SrPdPb3 [Fmm2] | DFT (PBEsol) | density of states within about 0.4 eV of the Fermi energy 0.383 states/eV per atom
PtAuSn4(101) surface [P4/mmm], 15.2-Å-thick slab | r2SCAN meta-GGA (remark: doubtful) | density of states within about 0.2 eV of the Fermi energy 0.422 states/eV per atom
rhombohedral barium bismuth oxide, Na-for-Bi substitution (Na_Bi) (site 2 of 2), 1 in every 8 substituted | r2SCAN+D3(BJ) | energy of substitution -0.2 eV
In8P7As [Pmmm], neutral Li interstitial, 32-atom cell | HSE06 hybrid DFT | density of states within about 0.4 eV of the Fermi energy 0.328 states/eV per atom